Calculated properties

crystal & space group & functional & share of Rashba's pattern in the conduction edge's spins in r2SCAN [%] & share of the conduction edge's spins on one axis in r2SCAN [%] & overall share of the conduction edge's spins on one axis in r2SCAN [%] & valley splitting of the valence edge in r2SCAN [meV] \\
\hline
AgAl$_2$SbTe$_2$ & No. 119 & r²SCAN with spin-orbit coupling & 0.00 & 50 & 50 & 0.000 \\